Computed values

r2SCAN run on RuMn2Ge5 (P-4n2) finished: bulk modulus = 97 GPa
r2SCAN, against HSE06's band edges run on Mg2ZnO3 (P-3m1), interstitial Co finished: defect's donor level, below the conduction-band bottom = 0.96 eV, defect's deepest level, from the nearer band edge = 2.39 eV
r2SCAN run on Pt7Sb3 (I4/mmm) finished: formation energy = -0.26 eV/atom
PBEsol run on Al72HgLa23 (P-6m2) finished: volume = 21.6 Å³/atom
r2SCAN run on Ni8Co4Fe (C2/m), (0 1 0) surface finished: work function = 4.70 eV
r2SCAN run on HfGd2N3 (P-3m1) finished: volume = 13.8 Å³/atom
a search for surface states (r2SCAN) run on PrB2O4Cl (P-1) (remark: 4f levels left out) finished: calculated reach of empty surface states into the gap = 0.12 eV, calculated reach of filled surface states into the gap = 0.04 eV, calculated part of the gap that surface states fill = 0.16 eV
r2SCAN run on CdPd5P (P4/mmm) finished: volume = 15.5 Å³/atom